| Formula | Symmetry | System | Theory | Remark | Result |
|---|---|---|---|---|---|
| freestanding Hf₀.₅Zr₀.₅O₂ membrane with (011) faces and 4 cation layers, derived from the polar oIII polymorph (Pca2_1) | - | 1 × (F⁻ adsorbate on the positive side, substitutional F at an O site on the negative side) per 37 Å² cell, Hf and Zr occupying alternate planes, polar along c | one-shot HSE06 on r2SCAN+rVV10 orbitals and geometries | not checked against measurements; the k-mesh can miss a band edge | ionization potential of the positively poled surface 9.14 eV; ionisation potential at the negatively polarised face 7.27 eV; electron affinity (positive polarization face) 3.62 eV; electron affinity of the negative polar surface 1.75 eV; computed band gap Eg (counting any surface states) 5.5 eV |
| wurtzite gallium(III) nitride | - | Li–O defect pair (Li_Ga–O_N), energetically preferred configuration in each charge state | hybrid DFT (HSE06) | not checked against measurements | formation energy change ΔE_form at the VBM for defect charge -1 and a -1.5% hydrostatic change in cell volume 2 meV; formation energy change ΔE_form at the VBM for defect charge -1 and a +1.5% hydrostatic change in cell volume -12 meV; ΔE_form (-2% biaxial strain, (001) plane, q = -1, EF at VBM) -64 meV; ΔE_form (+2% biaxial strain, (001) plane, q = -1, EF at VBM) -166 meV; change in defect formation energy at -1% strain under uniaxial stress along [100] for charge state -1, most favorable orientation, Fermi level at the VBM -49 meV; change in defect formation energy at +1% strain under uniaxial stress along [100] for charge state -1, most favorable orientation, Fermi level at the VBM -40 meV |
| reaction HCOOH* + F* → HCOO* + HF* on the Ir(211) surface | - | - | harmonic transition-state theory on optB88-vdW//rev-vdW-DF2 | the same calculation in rev-vdW-DF2 missed its lab check on barriers; a lower minimum than the products' lies just after the saddle; the saddle is mainly another motion than the bond's breaking | log10 of the reverse rate coefficient in s⁻¹ per surface site at 300 °C, for unit coverages of the reacting species 8.2 |
| the reaction Ru(Me-amd)2(CO)2(g) + 5 CH3CH2OH(g) → Ru(s) + 5 CH3CHO(g) + 2 CH2CO(g) + 2 N2(g) + 6 CH4(g) | - | Me-amd: N,N'-dimethylacetamidinate | optB88-vdW//rev-vdW-DF2 | this method missed its lab check, putting depositions too far uphill | electronic energy change of the reaction, ΔE 2.17 eV; reaction free energy ΔG(T = 200 °C, pi = 1 bar for each gas) -5.20 eV; reaction free energy ΔG(T = 300 °C, pi = 1 bar for each gas) -6.50 eV; reaction free energy ΔG(T = 400 °C, pi = 1 bar for each gas) -7.79 eV |
| (110)-oriented 180° domain wall in tetragonal PbTiO₃ | - | held at its room-temperature lattice | LDA on r2SCAN+rVV10 geometries | not checked against measurements | domain wall formation energy (DWE) 173.5 mJ/m² |
| low-density a-InGaZnO₄ model with ρ = 5.53 g·cm⁻³ | - | O atom (bonded to 3 In; 2.79 Å from the defect) at an O vacancy holding one H (charge +1; as H on metal; the missing O was bonded to 1 In, 1 Ga and 1 Zn; nearest metals Zn at 1.9 Å, In at 2.1 Å, Ga at 2.7 Å, Zn at 3.4 Å and Zn at 3.4 Å) | DFT (r2SCAN) | such values missed their lab check; a learned potential made the glass; includes a lasting rearrangement of the glass | nuclear quadrupole coupling constant C_Q of ¹⁷O 3.20 MHz; asymmetry parameter of the nuclear quadrupole interaction 0.80 |
| gaseous Si(OH)(OMe)3 | - | name: hydroxytrimethoxysilane | binary-encounter-Bethe (BEB) theory on Hartree-Fock orbitals with an ωB97M-V threshold | not checked against measurements | 100 eV total electron ionisation (EI) cross-section 16.6 Å²; 200 eV total electron ionisation (EI) cross-section 13.9 Å²; 500 eV total electron ionisation (EI) cross-section 8.48 Å²; 1000 eV total electron ionisation (EI) cross-section 5.22 Å² |
| an isolated pair of neutral Ar and Te atoms | - | lowest electronic state found, head-on collision, by centre-of-mass energy | scalar-relativistic r2SCAN | not checked against measurements | closest-approach distance at 1000 eV 0.598 Å; closest-approach distance at 3000 eV 0.403 Å |
| hydroxylated β-Ga2O3(010), with 5.8 terminal OH and 5.8 bridging OH per nm² | - | reaction O-H* + ZnMe2 → O-ZnMe* + CH4 (first ligand exchange), 1.37 nm² cell | transition-state theory on rev-vdW-DF2//r2SCAN+rVV10 | r2SCAN+rVV10 missed its lab check on barriers | log10(k/s⁻¹) from the adsorbed state at 300 °C 10.5; log10(k/s⁻¹) from the adsorbed state at 400 °C 10.9 |
| cristobalite-like germanium diselenide | I4̄2d, no. 122 | Cl interstitial (Clᵢ) | r2SCAN+rVV10 | - | Bader charge on Cl for defect charge state q = +1 -0.51 e; Bader charge on Cl for defect charge state q = -1 -0.63 e |
| silicon (100) surface (2×1) whose dimers each carry one hydrogen atom and one OH group, with all the groups on the same side of the row | - | F atom (in C4F5; bonded to C; F-C 1.32 Å; one of 4 alike) of reacted hexafluorobutadiene (split into C4F5 (on Si) and F (on Si)), surface coverage 0.85 nm⁻² | PBEsol ΔSCF on r2SCAN+rVV10 geometries | its lab check passed, but had no case like this; other products may be lower | F 1s XPS binding energy referred to the vacuum level of the surface before adsorption and calibrated to a single measured peak 692.92 eV |
| reaction Ti(N(CH3)2)(NH2)(Cp)* → Ti(N(CH3)2)Cp(NH)* + H* on N/Ti-terminated TiN(100) | - | - | harmonic transition-state theory on optB88-vdW//rev-vdW-DF2 | the same calculation in rev-vdW-DF2 missed its lab check on barriers | log10(kf/s⁻¹) at 200 °C 3.5; log10(kf/s⁻¹) at 300 °C 5.1; log10(kf/s⁻¹) at 400 °C 6.3; log10 of the reverse rate coefficient in s⁻¹ per surface site at 300 °C, for unit coverages of the reacting species 6.1 |